r2SCAN meta-GGA predicts that V4B11 [P6/mmm] has a crystal density of 4.79 g/cm3, an energy relative to the most stable decomposition products of 407 meV atom⁻¹, a cohesive energy (E_coh) of 5.97 eV atom⁻¹ and a N(E_F) of 0.44 per eV per atom. r2SCAN meta-GGA gives ZrW3Zn [P4mm, #99] a crystal density of 14.02 g/cm3, an energy relative to the most stable decomposition products of 86 meV atom⁻¹, a cohesive energy (E_coh) of 6.28 eV atom⁻¹ and a N(E_F) of 0.55 per eV per atom. r2SCAN meta-GGA gives CaTe2O7 [Imma, #74] a crystal density of 4.85 g/cm3, an energy relative to the most stable decomposition products of 72 meV atom⁻¹ and a cohesive energy (E_coh) of 4.13 eV atom⁻¹. r2SCAN meta-GGA predicts that Hf2Ta2C3 [C2/m, #12] has a crystal density of 13.48 g/cm3, an energy relative to the most stable decomposition products of 39 meV atom⁻¹, a cohesive energy (E_coh) of 8.24 eV atom⁻¹ and a N(E_F) of 0.28 per eV per atom. GGA-PBEsol gives Cs2NiPt3Ge4 [C222, #21] a crystal density of 8.43 g/cm3, an energy relative to the most stable decomposition products of 29 meV atom⁻¹ and a N(E_F) of 0.40 per eV per atom. r2SCAN meta-GGA predicts that CaPd3Ti4O12 [Im-3, #204] has a crystal density of 5.86 g/cm3, an energy relative to the most stable decomposition products of 80 meV atom⁻¹ and a cohesive energy (E_coh) of 5.82 eV atom⁻¹. r2SCAN meta-GGA predicts that Pd3Bi2S2 [I2_13, #199] has a crystal density of 9.02 g/cm3, an energy relative to the most stable decomposition products of -2 meV atom⁻¹, a cohesive energy (E_coh) of 3.64 eV atom⁻¹ and a N(E_F) of 0.22 per eV per atom. GGA-PBEsol predicts that CaB2O4 [Pbcn, #60] has a crystal density of 2.73 g/cm3 and an energy relative to the most stable decomposition products of 44 meV atom⁻¹. As measured, it has a density of 2.7 g/cm³ (orthorhombic). r2SCAN meta-GGA gives Sc3PbB5 [P-6m2, #187] a crystal density of 5.77 g/cm3, a cohesive energy (E_coh) of 5.85 eV atom⁻¹ and a N(E_F) of 0.36 per eV per atom. r2SCAN meta-GGA gives Th2ZrO6 [C2/c, #15] a crystal density of 8.77 g/cm3, an energy relative to the most stable decomposition products of 79 meV atom⁻¹ and a cohesive energy (E_coh) of 7.81 eV atom⁻¹. r2SCAN meta-GGA gives CaIrO3 [R-3, #148] a crystal density of 7.37 g/cm3, an energy relative to the most stable decomposition products of 110 meV atom⁻¹, a cohesive energy (E_coh) of 5.34 eV atom⁻¹ and a N(E_F) of 0.08 per eV per atom. r²SCAN+rVV10 gives Li4MgGe2Se7 [Cc, #9] a crystal density of 3.74 g/cm3, an energy relative to the most stable decomposition products of -4 meV atom⁻¹ and a cohesive energy (E_coh) of 3.50 eV atom⁻¹. r²SCAN+rVV10 predicts that LiCuP6O16 [P1, #1] has a crystal density of 3.03 g/cm3, an energy relative to the most stable decomposition products of 52 meV atom⁻¹ and a cohesive energy (E_coh) of 5.12 eV atom⁻¹. r²SCAN+rVV10 gives InCl [Pm-3m, #221] a crystal density of 4.66 g/cm3, an energy relative to the most stable decomposition products of 58 meV atom⁻¹ and a cohesive energy (E_coh) of 2.93 eV atom⁻¹. Experimentally, InCl (P213) has a cohesive energy of 2.95 eV per atom. Experimentally, InCl (cubic, P213) has a density of 4.19 g/cm³ (298 K). r2SCAN meta-GGA predicts that V2CH2 [C2/m, #12] has a crystal density of 4.05 g/cm3, a cohesive energy (E_coh) of 4.61 eV atom⁻¹ and a N(E_F) of 0.543 per eV per atom. r2SCAN meta-GGA predicts that Ag2AuSc2GaO6 [P-3m1, #164] has a crystal density of 7.01 g/cm3 and a cohesive energy (E_coh) of 5.18 eV atom⁻¹.